At the HSE06 level, NbRu3 [P63/mmc] (remark: without LO-TO splitting) shows a maximum zone-center phonon frequency (no LO-TO splitting) of 219 cm^-1.
According to MACE-MPA-0 (machine-learned potential), In2Rh [Cmc21] (uniaxially strained by +3% along [001]) (remark: without LO-TO splitting) has a maximum zone-center phonon frequency (no LO-TO splitting) of 192 cm^-1.
At the PBEsol level, CuPSr [P63/mmc] (remark: without LO-TO splitting) shows a maximum zone-center phonon frequency (no LO-TO splitting) of 276 cm^-1.
At the HSE06 level, IrPdCuGa [F-43m] (remark: without LO-TO splitting) shows a maximum zone-center phonon frequency (no LO-TO splitting) of 216 cm^-1.